| crystal | space group | case | theory | size of cubic forces relative to harmonic forces in per cent for classical thermal motion | percentage contribution of four-phonon processes to the scattering of heat-carrying phonons | off-diagonal contribution to lattice thermal conductivity in percent |
|---|---|---|---|---|---|---|
| monoclinic CuNb2O6 | P21/c | at 600 K | r2SCAN meta-GGA | 21 | 16 | 37 |